Crystal	Space group	Method	Result
Ca3EuN2H2	R3m, No. 160	r2SCAN+U	ΔE(2+ → 3+) 0.47 eV per ion; divalent-to-trivalent volume collapse 3.8 %
MgRu2Si	Fm-3m, No. 225	r²SCAN	enthalpy of formation -0.36 eV/atom
Na5AuSb2	Pmma, No. 51	HSE	calculated lowest direct bandgap 0.32 eV
BaFeTeO6	C2/c, No. 15	r2SCAN+U	V/N 14.9 Å³ per atom